First-principles data

tetragonal BaMgZn (P4/nmm), on the lattice of BaMgAu by r2SCAN meta-GGA (remark: doubtful) → e-ph resistivity at 300 K (I ∥ c) 133.8 μΩ·cm